Computed values

When the (101) surface plane of copper aluminum diselenide (CuAlSe2) in P4_2/m (film 8.3 angstroms in thickness) is calculated with r2SCAN, the CBM depth below vacuum is 3.60 eV.
We ran PBEsol on the (010) surface of Ba2CN2Br2 in C2/m (9.2 Å film) and found that its CBM depth below vacuum is 1.65 eV.